First-principles data

Cl_O in amorphous Ga-Zn oxide (Ga:Zn = 5:1), charge -1, as a chloride ion, with two electrons trapped near it, with Cl bonded to Ga at 2.38 Å, Ga at 2.62 Å, Ga at 2.68 Å by r²SCAN (remark: a learned potential made the glass; the ion has left its site, so it's more like an interstitial near a neutral vacancy) => highest harmonic wavenumber of the defect's atoms, with the host held 289 cm-1, Bader charge of that Cl -0.70 e
additional H2O unit in noncrystalline Ga₂O₃ (present as the molecule or as two hydroxyl species), charge 0, as two hydroxyls, with O bonded to Ga at 1.82 Å, Ga at 2.08 Å, and O bonded to Ga at 1.88 Å, Ga at 1.98 Å by r²SCAN (remark: a learned potential made the glass) => highest harmonic wavenumber of the defect's atoms, with the host held 3715 cm-1, mean Bader charge of that O -1.28 e
F_O in amorphous Ga-Zn oxide (Ga:Zn = 2:1), charge +1, as a fluoride ion, with F bonded to Ga at 1.88 Å, Zn at 2.10 Å by r²SCAN (remark: a learned potential made the glass) => highest harmonic wavenumber of the defect's atoms, with the host held 494 cm-1, Bader charge of that F -0.80 e
Cl on O's site in amorphous In-Ga-Zn oxide (In:Ga:Zn = 4:2:3), charge +1, as a chloride ion, with Cl bonded to Ga at 2.29 Å, Zn at 2.48 Å, Zn at 2.64 Å, In at 2.73 Å by r²SCAN (remark: a learned potential made the glass) => highest harmonic wavenumber of the defect's atoms, with the host held 271 cm-1, Bader charge of that Cl -0.63 e
O_i in amorphous InGaZnO₄ with a low mass density of 4.75 g/cm³, charge -2, as an oxide ion, with O bonded to Ga at 1.82 Å, In at 2.08 Å, Zn at 2.19 Å by r²SCAN (remark: a learned potential made the glass) => highest harmonic wavenumber of the defect's atoms, with the host held 650 cm-1, Bader charge of that O -1.28 e